Simulation summary

Zr3VO8 in Immm, (001) slab, 10.2 Å thick layer by DFT-PBE → D(E) averaged from about 0.2 eV below to about 0.2 eV above E_F 0.227 states/eV per atom, spin polarisation near the Fermi level 100 %
B2CTe in P3m1, 2D sheet, 1 ML by PBE+rVV10L (remark: doubtful: differences from other cells or methods may come from unequal k-meshes, smearings or other settings) → D(E) averaged from about 0.2 eV below to about 0.2 eV above E_F 0.266 states/eV per atom
Ti3CN2 in P-3m1 by DFT-r2SCAN → D(E) averaged from about 0.2 eV below to about 0.2 eV above E_F 0.379 states/eV per atom
AgIn in P3m1, (11-20) slab, 8.2 Å thick layer by DFT-PBE → D(E) averaged from about 0.2 eV below to about 0.2 eV above E_F 0.277 states/eV per atom
ordered Zr0.5Ti0.5Si in Pmc21 by DFT-PBEsol → D(E) averaged from about 0.2 eV below to about 0.2 eV above E_F 0.294 states/eV per atom
TiTaO4 in I-4m2 by DFT-PBE → D(E) averaged from about 0.2 eV below to about 0.2 eV above E_F 0.687 states/eV per atom, spin polarisation near the Fermi level 88.38 %, highest spin magnetic moment among all atomic sites 0.582 μ_B
MnFeTe2 in P-4m2, sheet, 2 layers by DFT (LDA) → D(E) averaged from about 0.2 eV below to about 0.2 eV above E_F 0.522 states/eV per atom, spin polarisation near the Fermi level 49.83 %, highest spin magnetic moment among all atomic sites 2.445 μ_B
AgCuO2 in C2/m, (010) surface, 8.5 Å film by DFT (LDA) → D(E) averaged from about 0.2 eV below to about 0.2 eV above E_F 0.656 states/eV per atom